First-principles data

MgZn3O4 [P3m1], -1.6% uniaxial strain along [1-100] / PET-OMAD-S+D3(BJ) (machine-learned potential) / volume 11.6 Å3/atom
In4AlP5 [R3m], -1% uniaxial strain along [0001] / GFN1-xTB (tight binding) / volume 25.3 Å3/atom